1. BaMg6Al2 intermetallic (space group P4/mmm, no. 123), cadmium on the magnesium site (12-fold site), substituted fraction x = 1/48: r²SCAN+SOC (remark: doubtful: it includes the strain energy of another functional's geometry) substitutional energy -0.37 eV
2. CaScTiPt2 (space group I-4m2), (100) surface, 6.6 Å film: rev-vdW-DF2 surface energy γ 1.51 J/m^2
3. NiRhF6 (nickel rhodium fluoride) (space group P312, no. 149), neutral fluorine vacancy, 24-atom host supercell: HSE06 computed widest DOS gap near the Fermi level E_F 1.725 eV, computed gap between the highest occupied and lowest unoccupied levels 0.747 eV, total spin magnetic moment of the cell 8 μB, maximum local spin moment 1.796 μB
4. Hf2VC3 (hafnium vanadium carbide) (space group I4/mmm, no. 139), (110) surface plane, 6.7 Å slab: HSE06 computed bandgap 0.00 eV
5. Ti4CrCN4 (space group R-3m, no. 166), neutral interstitial hydrogen atom, 40-atom cell, chemical potentials of the pure elements: r2SCAN formation energy E_f 1.65 eV
6. CsAg3Te2 (cesium silver telluride) (space group C2/m, no. 12): PBEsol atomic volume 36.9 Å3/atom
7. HfZr3S8 (space group R-3m), sheet, 2 layers: HSE06+D3 VBM depth below vacuum 7.05 eV
8. TiPd6Ni (space group P4/mmm): PBEsol unit-cell parameter a 5.415 Å, lattice parameter c 3.830 Å
9. RbErO2 (rubidium erbium oxide) (space group R-3m, no. 166), (11-20) surface plane, 6.9 Å slab: PBEsol mean distance to the closest neighbouring atom 2.309 Å, film thickness measured between the outermost atomic centers 5.870 Å, shortest interatomic distance 2.083 Å
10. NbMn4P2 (niobium manganese phosphide) (space group P4_2/mnm, no. 136), (001) surface plane, 9.0 Å slab: r2SCAN mean distance to the closest neighbouring atom 2.231 Å, film thickness measured between the outermost atomic centers 7.464 Å, shortest interatomic distance 2.024 Å
11. Mg2Zn2CdSe4Te (space group Cm, no. 8): PBEsol avg. distance from Zn to its 4 NNs 2.490 Å, avg. distance from Cd to its 4 NNs 2.630 Å
12. PtNiCuAl3 intermetallic (space group P3m1, no. 156): r²SCAN+SOC N(E) within ~0.4 eV of E_F 0.257 states/eV per atom
13. In2Ga3P3S3 (space group Pmm2, no. 25): r2SCAN E_form -0.60 eV/atom
14. Hf4IrZn3 intermetallic (space group Pmmm, no. 47), neutral hafnium vacancy (next to 6 Hf, 2 Ir and 6 Zn), 32-atom cell, chemical potentials of the pure elements: rev-vdW-DF2 (remark: doubtful: it includes the strain energy of another functional's geometry) formation energy E_f 1.46 eV
15. Mg4La2PdAu (space group Amm2), Cu substituting for Au, 1 in 4: r²SCAN+rVV10 substitutional energy 1.47 eV
16. Gd2SCl4(001) (space group C2/c, no. 15), 3.4 Å slab: PBEsol VBM depth below vacuum 5.92 eV
17. orthorhombic lanthanum yttrium oxide(001), 11.7 Å slab: HISS VBM depth below vacuum 6.17 eV
18. Fe4ZnGa (space group C2/m), (010) surface, 8.1 Å film: r2SCAN N(E) within ~0.2 eV of E_F 0.480 states/eV per atom, spin polarisation in the vicinity of the Fermi level -34.92 %, maximum local spin moment 2.945 μB
19. ScHf3N4 (scandium hafnium nitride) (space group Pm-3m, no. 221): LDA N(E) within ~0.4 eV of E_F 0.281 states/eV per atom
20. NaCl-type ytterbium phosphide, neutral ytterbium vacancy, 32-atom host supercell: PBEsol N(E) within ~0.4 eV of E_F 4.478 states/eV per atom
21. MgCdO2 (magnesium cadmium oxide) (space group Pmmn, no. 59), (010) surface plane, 4.5 Å slab: HSE06 VBM depth below vacuum 5.71 eV
22. Hf3TiP5 (space group Cm): PET-MAD-S 1.6 (machine-learned potential) v_t (polycrystal) 3.324 km/s, Debye temperature Θ_D from the average sound velocity 412.4 K
23. In4Ga2P5As (space group Cm, no. 8), neutral phosphorus vacancy (site 3 of 5), 36-atom cell, chemical potentials of the pure elements: r²SCAN+D3(BJ) (remark: doubtful: it includes the strain energy of another functional's geometry) formation energy E_f 2.68 eV
24. VPt8 intermetallic (space group I4/mmm, no. 139): AM05 N(E) within ~0.4 eV of E_F 1.049 states/eV per atom